Within r²SCAN+rVV10, Sn(NMe2)4 adsorbed on hydroxylated wurtzite ZnO(10-10), with 3.0 terminal OH, 3.0 bridging OH and 3.0 H2O per nm² (coverage 0.75 per nm², intact) (remark: at best metastable, as a reacted form is lower in r2SCAN+rVV10) is found to have a shortest Sn-O bond length between adsorbate and surface of 2.71 Å, a shortest O-H···N hydrogen bond length, from surface H to acceptor N of 1.84 Å, a largest adsorption-induced change in Sn-N bond length of 0.054 Å and a largest adsorption-induced change in C-N bond length of 0.014 Å.